Simulation summary

1. monoclinic Au<sub>4</sub>Pd<sub>3</sub>Mn<sub>2</sub> in C2/m, no. 12: r2SCAN meta-GGA maximum integrated spin magnetization within an atomic sphere 4.22 μB
2. monoclinic RuCu<sub>2</sub>Ba<sub>3</sub>O<sub>9</sub> in C2/m, no. 12: r²SCAN+U maximum integrated spin magnetization within an atomic sphere 0.68 μB
3. trigonal MnCd<sub>2</sub>Rb<sub>3</sub>Cl<sub>9</sub> in P-3m1, no. 164: r²SCAN+U+rVV10 maximum integrated spin magnetization within an atomic sphere 4.46 μB
4. trigonal FeCoNaF<sub>6</sub> in P-31c, no. 163: r²SCAN+U maximum integrated spin magnetization within an atomic sphere 4.10 μB
5. cubic ZrMnSr<sub>2</sub>O<sub>6</sub> in Fm-3m, no. 225: r²SCAN+U maximum integrated spin magnetization within an atomic sphere 2.56 μB
6. rhombohedral AgFe<sub>3</sub>C<sub>4</sub>O<sub>12</sub> in R32, no. 155: r²SCAN+U maximum integrated spin magnetization within an atomic sphere 3.68 μB
7. ZnFeP2O7 in P21/c: r²SCAN+U maximum integrated spin magnetization within an atomic sphere 3.47 μB, mean spin-splitting energy over the uppermost 1 eV of the occupied bands 0.002 eV, average spin splitting in the lowest 1 eV of unoccupied states 0.007 eV, energy of the most stable non-altermagnetic spin configuration with respect to the most stable altermagnetic one -0.1 meV per magnetic atom
8. ZnIrAsO6 in P-31c: r2SCAN meta-GGA maximum integrated spin magnetization within an atomic sphere 0.73 μB